DFT results

Task: estimate the r²SCAN result for RbPd3Tl [R-3m].
Answer: volumetric mass density 6.53 g cm⁻³, signed distance to the hull of all other phases (positive above) 170 meV/atom, cohesive energy E$_{c}$ 3.05 eV per atom and N(E$_{F}$) 0.36 per eV per atom